Calculated properties

Li4AlZrSi2O8(PO4) (space group Cc) was studied in r²SCAN, where its density equals 3.03 g/cm³, its energy above competing phases equals 124 meV/atom and its cohesive energy equals 5.82 eV/atom.

NbRbSBr₄ (space group P4/n) was studied in r²SCAN, where its volume equals 36.6 Å³/atom.

Within HSEsol, Cu₁₅KCs₁₆Se₁₆ (space group C2/m) is found to have a computed band gap with spin-orbit coupling of 2.47 eV, a density of 4.53 g/cm³ and an energy above competing phases of 58 meV/atom.

Within r²SCAN, the C15 Mo₂Zr (111) surface is found to have a work function of 3.09 eV.

Within a search for surface states (r²SCAN+rVV10), ordered MgTe₀.₇₅Se₀.₂₅ (space group P4̄3m) (face: (1 1 0), atoms: as cut) is found to have a computed part of the gap that surface states fill of 0.52 eV, a computed reach of filled surface states into the gap of 0.21 eV and a computed reach of empty surface states into the gap of 0.31 eV.

Within LDA, an interstitial cobalt atom in low-temperature Ru₂Ge₃ is found to have a volume that one added Co atom takes up of 10.9 Å³ and a change of the cell's net moment with one Co atom added of 0.90 μB.

Within r²SCAN, the InAsTe₃ (401) surface (space group C2/m) (remark: may be polar) is found to have a surface energy of 0.16 J/m2.

G-phase Ni₁₆V₆Si₇ was studied in r²SCAN, where its density equals 7.20 g/cm³, its energy above competing phases equals -19 meV/atom, its cohesive energy equals 5.16 eV/atom and its states at Fermi level equals 0.64 per eV per atom.